Computed values

[r2SCAN+rVV10//rev-vdW-DF2] ZnCl* + H* → Zn* + HCl* on the Ni(111) surface (remark: this method puts whole depositions too far uphill): reaction energy E_rxn, non-interacting separate adsorbates = 1.71 eV
[r2SCAN+rVV10] Rh(111) with 4.0×10¹⁴ F/cm² on its terrace, etch step *RhF2 + *F → RhF3(g) (the Rh is an adatom, and takes F from the terrace), 0.99 nm² supercell (remark: not checked against measurements; its electronic state is in doubt; r2SCAN+rVV10's magnetism here may be an artefact; the open-shell product is less sure): ΔE to the separated products = 3.94 eV
[ωB97M-V//r2SCAN+rVV10] amorphous HfO2 with 6.7 OH per nm², reaction HfCl4 → HfCl3* + Cl* at a full inhibitor layer of (dimethylamino)trimethylsilane (bound by SiMe3(NMe2) + H* → SiC3H9* + C2H7N; 2.5 per nm²), 1.19 nm² cell (remark: not checked against measurements; one patch of a glass that a learned potential made): reaction energy from the separated reactants to the adsorbed products = -1.79 eV
[RPBE//rev-vdW-DF2] *CH2CH → *CH2C + *H on the Co/Si-terminated CoSi(100) facet (remark: not checked against measurements): reaction energy E_rxn, non-interacting separate adsorbates = 0.90 eV
[r2SCAN+rVV10] amorphous silicon nitride with excess silicon and 13 at.% incorporated H (SiN:H, simulated as Si52N56H16), reaction Si-N + H2O → Si-OH + H-N of one molecule with one Si-N bond, one Si–N bond (1.78 Å) chosen for a low-lying TS, with 3 N and 1 Si around the attacked Si and 3 Si around the leaving N, whose other bonds lie at 103° and 113° to it (remark: this method missed its lab check on reaction energies; the glass is a bond-switching model): overall reaction energy from the free gas molecule and guest-free glass to the product (negative if downhill) = -0.96 eV
[rev-vdW-DF2//r2SCAN+rVV10] H-terminated Si(100)-(2×1), one H per surface dimer atom, reaction Mo(PhEt)2 → Mo(PhEt)* + PhEt (with further changes of bonds; Mo(PhEt)2 = bis(ethylbenzene)molybdenum), surface cell area 1.18 nm² (remark: not checked against measurements; a structure isn't fully relaxed; other bonds change too): ΔE_r for non-interacting reactants going to non-interacting products = -0.45 eV
[RPBE//rev-vdW-DF2] the reaction CHC(O)O* → CC(O)O* + H* on Ir(211) (remark: not checked against measurements): reaction energy E_rxn, non-interacting separate adsorbates = -0.62 eV
[r2SCAN+rVV10//rev-vdW-DF2] Al(N(CH3)2)Cl* → AlCl* + N(CH3)2* on the Al-terminated RuAl(100) surface (remark: this method puts whole depositions too far uphill): reaction energy E_rxn, non-interacting separate adsorbates = 1.16 eV